{"formula": "dissociation of adsorbed CH into C* and H* on Mo(110)", "xc": "rev-vdW-DF2", "remark": "not checked against measurements", "reaction energy for separately adsorbed reactants and products [eV]": -0.01}
{"formula": "reaction SiH2F2(g) + e⁻ → SiHF2⁺(g) + H(g) + 2e⁻", "xc": "CCSD(T)//ωB97X-D3(BJ)", "remark": "not checked against measurements", "Eth (thermochemical, 0 K) [eV]": 12.46}
{"formula": "AlN(0001), with NH2 on three in four of the top Al atoms and NH3 on the rest, carrying the product of Mo(CO)6 → Mo(CO)5* + CO", "case": "H2 adsorbed, 1.00 nm² cell", "xc": "ωB97M-V//r2SCAN+rVV10", "remark": "not checked against measurements; the polar slab has an unscreened field", "molecular adsorption energy (negative if bound) [eV]": -0.09}
{"formula": "surface dissociation step AlH2Cl* + * → AlH2* + Cl* on Al/Co-terminated CoAl(110)", "xc": "rev-vdW-DF2", "remark": "this method missed its lab check", "forward activation barrier from the adsorbed reactant [eV]": 0.89, "ETS relative to the gas-phase reactant [eV]": -2.64}
{"formula": "the gas-phase reaction SiHMe3 + HF → SiMe3F + H2", "xc": "PBE0-D3(BJ)", "modulus of the imaginary harmonic frequency of the transition structure [cm⁻¹]": 960, "transition-state F-H bond length (bond being broken) [angstrom]": 1.232, "transition-state Si-H bond length (bond being broken) [angstrom]": 1.745, "transition-state H-H bond length (bond being formed) [angstrom]": 0.936, "d(Si-F) of the forming bond in the transition state [angstrom]": 2.022}
{"formula": "NTi", "sg": "#225", "case": "vacancy-mediated migration of Pt, on N's site, paired with a vacancy of N, rich limits set by the pure elements or spontaneous vacancies, ignoring other compounds", "xc": "RPBE on r2SCAN geometries", "remark": "the same calculation in r2SCAN missed its lab check; diffusion in real samples may be far faster", "diffusion activation energy at the equilibrium vacancy concentration under Ti-rich conditions [eV]": 3.03, "diffusion activation energy at the equilibrium vacancy concentration under N-rich conditions [eV]": 4.79}
{"formula": "the reaction RuCl4* → RuCl3* + Cl* on Ru(0001)", "xc": "rev-vdW-DF2", "remark": "it probably has a faster way to split; further bonds break past the saddle", "breaking Ru-Cl bond distance at the TS [angstrom]": 3.30, "imaginary frequency of the transition state (magnitude, rigid slab) [cm⁻¹]": 24, "total net Bader charge of the adsorbed species in the TS geometry [e]": -1.28, "ZPE correction to Ea,fwd [eV]": -0.02}
{"formula": "gas-phase reaction [In(NEtMe)]2 → 2 In(NEtMe)", "xc": "CCSD(T)//PBE0-D3(BJ)", "remark": "not checked against measurements", "dissociation enthalpy at 298 K [kJ/mol]": 121.2}
{"formula": "amorphous In-Ga-Zn-O (In:Ga:Zn = 5:1:3)", "case": "O atom (neighbours Ga at 1.90 Å (which has 4 O), Zn at 1.99 Å (4 O), Zn at 2.14 Å (3 O), In at 2.19 Å (5 O); 3.0 Å from the defect) at an O vacancy (charge +1; the missing O was bonded to 2 In and 2 Zn; nearest metals Zn at 2.0 Å, Zn at 2.0 Å, In at 2.5 Å, In at 2.7 Å and Zn at 2.8 Å)", "xc": "HSE06 on r2SCAN geometries", "remark": "a learned potential made the glass; it may ionize in a larger cell; this form is never the stable one in HSE06", "spin-up minus spin-down s-electron count in the atomic PAW sphere [electrons]": 0.009, "l = 1 projected spin population in the atom's PAW augmentation sphere [electrons]": 0.034}
{"formula": "Al_Ga-H complex near the a-HfO2/a-InGaZnO4 interface", "case": "6.4 Å into the amorphous InGaZnO4 from interface 1", "xc": "HSE06", "remark": "one site in one model; not checked against measurements", "binding energy with respect to atomic H (positive = exothermic binding) at EF = EV of amorphous InGaZnO4 [eV]": 5.40, "hydrogen binding energy (positive when bound, relative to the free atom) for a midgap Fermi level in amorphous InGaZnO4 [eV]": 4.09, "energy released on binding a free H atom, with the Fermi level at the conduction-band minimum of amorphous InGaZnO4 [eV]": 2.78}
{"formula": "α-cristobalite SiO2(101) surface with 2.4 OSi(CH3)3 and 2.4 OH groups per nm²", "case": "O atom (in N2O; bonded to N, and to Si of the surface) of reacted N2O (turned into CH3N2O (with CH3 from the slab, on Si)), coverage 0.61 per nm²", "xc": "HSE06 ΔSCF on r2SCAN+rVV10 geometries", "remark": "its lab check passed, but had no case like this; one of several forms of this termination; other products may be lower", "O 1s binding energy (referenced to the vacuum level of the adsorbate-free surface, calibrated to one measured line) [eV]": 537.43, "O 1s BE shift from the substrate signal [eV]": 0.20}
{"formula": "the aqueous cleavage of the Si-O bond of SiF3-OSi(OH)3 (a cluster model of SiO2) by water (helped by F⁻)", "case": "3 further explicit waters, etchant at 1 mol/L, associative path", "xc": "r2SCAN-D4/SMD//B3LYP-D4", "remark": "this method missed its lab check", "activation free energy at 25 °C (largest rise from the reactants or any earlier minimum, on or off the pathway) [kJ/mol]": 67.8, "log₁₀(k_TST/s⁻¹) per bond (25 °C, [etchant] = 1 M)": 0.9}
{"formula": "borophosphosilicate glass with three B and two P to 14 Si (modelled as Si28B6P4O75)", "case": "reaction P-O + NH3 → P-NH2 + H-O of one molecule with one P-O bond, at one 1.56 Å bond picked for a low transition state, with the attacked P bonded to 4 O, and the leaving O to 1 B and 1 P at an angle of 110° to the bond, in the product", "xc": "r2SCAN+rVV10", "remark": "the glass is a bond-switching model; other bonds change too", "Bader charge on the attacked P atom [e]": 3.73, "net atomic charge of the leaving O from Bader analysis [e]": -1.40, "atoms-in-molecules (AIM) net charge of the molecule's nitrogen [e]": -1.67, "partial charge (Bader) on the transferred H [e]": 0.60}
{"formula": "ordered Hf0.5Zr0.5O2", "sg": "#7", "case": "La dopant on a Hf site, polar orthorhombic phase, Hf and Zr in alternate (001) planes, charge +2, spin 3/2, about C1 symmetry, nucleus: O with 2 Zr at 2.09 to 2.34 Å, 1 Hf at 2.20 Å and 1 O at 2.25 Å, 2.78 Å from the atom with the most spin", "xc": "r2SCAN on HSE06 geometries", "remark": "a lower, rearranged state exists; the defect's images may have set the spin's place; in a test radical the isotropic part was over 25% off the all-electron value", "isotropic ¹⁷O HFCC [MHz]": -25.3, "¹⁷O anisotropic HFCC A_aniso (A∥ = A_iso + 2A_aniso) [MHz]": -26.0}
{"formula": "Nb(110) whose terrace holds 3.3 F atoms per nm²", "case": "etch step *NbF4 + *F → NbF5(g) (the Nb is an adatom, and takes F from the terrace), 1.23 nm² cell", "xc": "r2SCAN+rVV10", "remark": "not checked against measurements", "overall reaction energy to the desorbed products [eV]": 4.10, "reaction energy to the adsorbed products, before desorption [eV]": 0.66, "desorption energy of the gaseous reaction product [eV]": 3.43}
{"formula": "hydroxylated α-Al2O3(0001), with 15.3 bridging OH per nm²", "case": "band of the O-H stretch of hydrogen-bonded OH bonded to two Al (mixed with the O-H stretch of weakly hydrogen-bonded OH bonded to two Al; the highest in wavenumber of 3 such; one mode per cell) at the reacting site after the step O-H* + SiMe3Cl → O-SiMe3* + HCl, 1.4 nm² cell", "xc": "HSE06-D3(BJ)", "remark": "the product may have lower forms", "d_avg of the bonds involved in the stretching mode [angstrom]": 0.953}
{"formula": "GaInO4Zn", "sg": "#160", "case": "Li at an interstitial site, ordered model, charge +1, no free-carrier scattering, averaged over directions", "xc": "r2SCAN + T-matrix and Boltzmann transport", "remark": "this method missed its lab check on dopants that give free carriers; the defect's scattering is probably a little low; the real, disordered material conducts heat much less well", "lattice thermal conductivity at 300 K for a defect concentration of 1 × 10¹⁷ cm⁻³ [W/m·K]": 24.8, "lattice thermal conductivity κL (300 K, 1e18 defects/cm³) [W/m·K]": 24.7, "lattice thermal conductivity at 300 K for a defect concentration of 1 × 10¹⁹ cm⁻³ [W/m·K]": 24.3, "κL at 300 K with 1 × 10²⁰ defects/cm³ [W/m·K]": 21.6, "phonon thermal conductivity at 300 K and a defect density of 1 × 10²¹ cm⁻³ [W/m·K]": 14.4}
{"formula": "Cp/Cu(111)", "case": "0.9 nm² cell", "xc": "rev-vdW-DF2", "electron work function at a surface coverage of 4.4 nm⁻² [eV]": 4.50, "mean net charge per adsorbate from Bader analysis, coverage 4.4 per nm² [e]": -0.35}
{"formula": "amorphous Ga2O3", "case": "O atom (bonded to 3 Ga; 3.72 Å from the defect) at an O vacancy holding one H (charge -1; as H on metal; the missing O was bonded to 3 Ga; nearest metals Ga at 1.7 Å, Ga at 1.9 Å, Ga at 2.2 Å, Ga at 2.7 Å and Ga at 3.2 Å)", "xc": "HSE06 on r2SCAN geometries", "remark": "such values missed their lab check; a learned potential made the glass; metals trap two of the electrons, and in HSE06 such forms are almost never as stable as charge +1", "¹⁷O quadrupole coupling C_Q (eQV_zz/h) [MHz]": 7.47}
{"formula": "clean (-111)-oriented monoclinic HfO2 surface", "case": "surface O atom (bonded to 3 Hf, and to Mo of the adsorbate; 0.6 Å below the adsorbate-free surface's top heavy atom) beside the adsorbed product of the step MoF6 → MoF5* + F*, coverage 0.76 per nm²", "xc": "r2SCAN on r2SCAN+rVV10 geometries", "remark": "the product may have lower forms", "ground-state Bader charge of O [e]": -1.28, "Bader charge on core-ionised O, counting the hole's positive charge [e]": -0.81}
{"formula": "tetragonal OSn", "case": "H at an interstitial site, charge +1, atom: Sn with 3 O at 2.12 to 2.19 Å, 4.1 Å from the defect", "xc": "r2SCAN", "ground-state Bader charge of Sn [e]": 1.27, "Δq_Bader(Sn) relative to the pristine bulk [e]": -0.05}
{"formula": "formation of the ReO3⁺/F⁻ ion pair in electron collisions with free ReO3F molecules", "xc": "PBE0-D3(BJ)//ωB97X-D3(BJ)", "remark": "not checked against measurements", "Eth (thermochemical, 0 K) [eV]": 12.76}
{"formula": "B-O5Ta2", "case": "Si at an interstitial site", "xc": "DD-RSH-CAM", "remark": "a lower state may be missing; this method missed its lab check", "E(4+/3+) - E_VBM [eV]": 4.56, "E_CBM - E(4+/3+) [eV]": 1.09}
{"formula": "perovskite SrTiO3 with 6 Hf for Ti in 8 formula units", "case": "one quasi-random cell, stress-free, space group P21, pseudocubic axes a ≤ b ≤ c", "xc": "r2SCAN+rVV10", "remark": "not checked against measurements; omits the quantum motion that keeps real SrTiO3 non-polar; includes local shifts around the defects", "mean Ti polar displacement along the a axis [angstrom]": 0.000, "average polar displacement of Ti along b [angstrom]": 0.000, "mean polar off-centring of titanium along the c axis [angstrom]": 0.127}
{"formula": "an extra Ru atom in fluorosilicate glass (SiOF) with 7% F", "case": "charge 0, mean over cells", "xc": "r2SCAN", "remark": "the glass is a bond-switching model", "Bader charge of Ru at the migration saddle point [e]": 0.18, "M_tot (migration transition state) [μB]": 2, "dNN(Ru) at the migration transition state [angstrom]": 2.22, "E_strain of the glass (transition state of migration) [eV]": 1.19}
{"formula": "gaseous SiCl3(NHMe)", "case": "name: trichloro(methylamino)silane", "xc": "binary-encounter-Bethe (BEB) theory on Hartree-Fock orbitals with an ωB97M-V threshold", "remark": "not checked against measurements", "peak electron-impact total ionization cross section (TICS) [Å²]": 16.2, "E(σ_max) for electron-impact ionization [eV]": 74}
{"formula": "perovskite PbHfO3", "case": "stress-free, space group R3c, pseudocubic axes a ≤ b ≤ c", "xc": "PBEsol", "remark": "not checked against measurements", "mean Hf polar displacement along the a axis [angstrom]": 0.100, "average polar displacement of Hf along b [angstrom]": 0.100, "mean polar off-centring of hafnium along the c axis [angstrom]": 0.100}
{"formula": "missing O atom near the interface of amorphous Al2O3 with amorphous In3GaZn2O8", "case": "2.6 Å into the amorphous In3GaZn2O8 from interface 1, total charge +1, reaction: H in the O vacancy → the vacancy + H on a nearby anion", "xc": "r2SCAN + harmonic transition-state theory", "remark": "one path at one site in one model; an end point may not be fully relaxed; may include a change elsewhere in the stack; more than one step, with one saddle converged; only H's modes are counted; no tunnelling; not checked against measurements", "forward H/D kinetic isotope effect at 125 °C": 1.7, "forward H/D kinetic isotope effect at 400 °C": 1.5}
{"formula": "wurtzite-type CoO(0001) surface with a bridging OH coverage of 5.7 nm⁻² (model of the native oxide of Co)", "case": "inhibitor layer of butylphosphonic acid (bound by BuPO3H2 → PC4H10O3* + H*), 1.40 nm² cell", "xc": "rev-vdW-DF2//r2SCAN+rVV10", "remark": "r2SCAN+rVV10 missed its lab check on layers' densities and losses; some protons have moved; this method nearly closes the oxide's gap", "coverage-dependent reaction energy per added molecule (0 to 0.7 molecules per nm²) [eV]": -2.78, "coverage-dependent reaction energy per added molecule (0.7 to 1.4 molecules per nm²) [eV]": -3.44, "coverage-dependent reaction energy per added molecule (1.4 to 2.1 molecules per nm²) [eV]": -3.04, "coverage-dependent reaction energy per added molecule (2.1 to 2.8 molecules per nm²) [eV]": -1.86, "coverage-dependent reaction energy per added molecule (2.8 to 3.6 molecules per nm²) [eV]": -1.11}
{"formula": "SiO2/Si0.75Ge0.25(110) strained to Si", "case": "Si dangling bond (backed by three Si, a centre of the Pb family) near the interface, 0.7 Å into the Si0.75Ge0.25 from interface 2, total charge 0, reaction: Si• + H2 → Si-H + H", "xc": "HSE06", "remark": "one path at one site in one model; the released atom ends up bonded, not free; this method missed its lab check", "Ea (forward) [eV]": 0.98, "activation energy of the reverse reaction [eV]": 0.58, "ΔE = E_final − E_initial [eV]": 0.41}
{"formula": "Pca2₁ ZrO2 with 6.25% Lu on cation sites, compensated by vacancies on 1.56% of O sites", "case": "(001) film at +2% biaxial strain, one quasi-random Zr30Lu2O63 cell", "xc": "LDA", "remark": "not checked against measurements", "tr(ε^S)/3 (static, relative)": 26.3, "static dielectric constant normal to the film at fixed strain": 27.3, "mean high-frequency relative permittivity": 5.41, "static relative permittivity εr along the long axis a at constant strain": 22.4, "static relative permittivity εr along the b axis at constant strain": 29.2, "εc at fixed strain (static, polar axis)": 27.3}
{"formula": "an N dangling bond (backed by three Ga) near the interface of Al2O3 on GaN(0001)", "case": "1.0 Å into the GaN from interface 2, the N face, (000-1), of GaN against Al2O3, total charge +1, reaction: among the atoms of N-H + H on an anion, a step that breaks N-H, O-H, Al-O, Al-O and Al-O and forms N-H, O-Al and O-H", "xc": "HSE06", "remark": "one path at one site in one model; a more direct path may be much lower; more than one step, with one saddle converged; not checked against measurements", "activation energy of the reverse reaction [eV]": 1.51}